First-principles data

[PBEsol ΔSCF on r²SCAN+rVV10 geometries] α-cristobalite SiO2(101) with 4.9 single silanols per nm², O atom (in C10H12HfLaO3; bonded to H, Hf and La) of the adsorbed product of the step Hf-O-H* + LaCp3 → Hf-O-La(C5H5)2* + CpH (earlier: HfCl4 binds at O-H and loses Cl as HCl, then H2O replaces the grafted group's Cl with OH, releasing HCl (three times)), coverage 0.61 per nm² (remark: not checked against measurements; the product may have lower forms): O 1s chemical shift referenced to the oxygen atom bonded to 2 H in the free H2O molecule = -1.71 eV
[HSE06 ΔSCF on r²SCAN geometries] InGaZnO4 in a low-density amorphous state at 4.75 g/cm³, O atom (neighbours Zn at 1.91 Å (which has 4 O), In at 2.07 Å (4 O), In at 2.20 Å (5 O); 2.87 Å from the defect) at an O vacancy (charge 0; the missing O was bonded to 3 In; nearest metals In at 1.8 Å, In at 1.9 Å, In at 2.3 Å, Ga at 3.2 Å and Zn at 3.6 Å) (remark: not checked against measurements; a learned potential made the glass): EB(O 1s) − ⟨EB(O 1s, defect-free film)⟩ = -0.67 eV
[r²SCAN ΔSCF] magnesium oxide, V(O), charge +2, atom: O with 6 Mg at 2.06 to 2.19 Å, 2.9 Å from the defect (remark: such values missed their lab check): O 1s core-level shift relative to the perfect crystal = 0.88 eV, O 1s BE shift due to initial-state effects, relative to the perfect lattice = 1.01 eV, final-state contribution to the O 1s core-level shift relative to the perfect crystal = -0.13 eV
[HSE06 ΔSCF on r²SCAN geometries] amorphous oxide with a metal composition of In:Ga:Zn = 2:1:2, O atom (neighbours In at 2.07 Å (which has 5 O), Zn at 2.08 Å (4 O), In at 2.17 Å (5 O); 2.79 Å from the defect) at an O vacancy holding one H (charge +1; as H on metal; the missing O was bonded to 3 In and 1 Ga; nearest metals Ga at 1.9 Å, In at 2.2 Å, In at 2.4 Å, In at 2.5 Å and Ga at 3.4 Å) (remark: not checked against measurements; a learned potential made the glass; without the cell's charged background, about 0.2 eV higher per unit of positive charge): EB(O 1s) − ⟨EB(O 1s, defect-free film)⟩ = -0.49 eV